DFT results

Mg2B (11-20) (P-3m1), 9.4 Å thick by hybrid DFT (HSE06) -> calculated E_g 0.00 eV
VSn2Se6 (C2/m), sheet, 2 layers by rev-vdW-DF2 (remark: doubtful: the cells may differ in a second way, such as a distortion that only some of them made, so their differences needn't come from the stated change) -> calculated E_g 0.00 eV
NbWMo3 (I4mm), (100) surface, 11.1 Å film by hybrid DFT (HSE06) -> calculated E_g 0.00 eV
Zn2Ge2P3As (C2) by hybrid DFT (HSE06) -> calculated E_g 1.87 eV
Ni4Pt8VTa3 (I222) by PBEsol+DMFT -> calculated E_g 0.00 eV
PdTiP (001) (Pnma), 3.6 Å thick by hybrid DFT (HSE06) -> calculated E_g 0.00 eV
Pt6IrFe (100) (I4/mmm), 5.8 Å thick by HISS -> calculated E_g 0.00 eV
Pt2YBaP2 (11-20) (P-3m1), 10.3 Å thick by HSE12s -> calculated E_g 0.00 eV
RbNiBr3 (P63/mmc), (10-10) surface, 12.5 Å film by HISS (remark: not the ground state) -> calculated E_g 4.13 eV
Fe3CaO4 (Pm-3m) by hybrid DFT (HSE06) (remark: doubtful) -> calculated E_g 1.53 eV
TaBaSbO6 (P312) by DFT (r2SCAN) -> calculated E_g 3.37 eV
NiCo2Ta (0001) (R-3m), 6.2 Å thick by LDA+SOC -> calculated E_g 0.00 eV
Ni2WTiSi2 (010) (P2_1/m), 9.0 Å thick by GAM -> calculated E_g 0.00 eV
Bi6Ca8Sr (R-3) by hybrid DFT (HSE06) -> calculated E_g 0.92 eV
ZrHf2Sc2 (10-11) (R-3m), 8.2 Å thick by hybrid DFT (HSE06) -> calculated E_g 0.00 eV
TiPdZn2 (F-43m), (110) surface, 4.3 Å film by rMS-RPBEl -> calculated E_g 0.00 eV
Lu3Te2SeH3 (R32) by vdW-DF-cx -> calculated E_g 1.48 eV
NiPdTaTe3 (P2_1/m), two-dimensional (2D) nanosheet, layer count 2 by N12 -> calculated E_g 0.00 eV
AuCu2La (Cmcm) by hybrid DFT (HSE06) -> calculated E_g 0.00 eV
PbCaO3 (001) (Pnma), 8.5 Å thick by HISS -> calculated E_g 2.10 eV
Ti2CSb (11-20) (R-3m), 6.4 Å thick by HISS -> calculated E_g 0.00 eV
CuPd2Pt (110) (Cmcm), 10.8 Å thick by HSE12s -> calculated E_g 0.00 eV
WTi2B2, slab model of the (100) surface, roughly 9 angstroms thick, using the ordered phase's crystallographic axes, outermost titanium atoms replaced by scandium by hybrid DFT (HSE06) -> calculated E_g 0.00 eV
SnPd2Y (10-10) (P6_3/mmc), 3.9 Å thick by hybrid DFT (HSE06) -> calculated E_g 0.00 eV [measured: bulk SnPd2Y (D0_3 (BiF3 type), Fm-3m): band gap 0 eV (a metal, no gap)]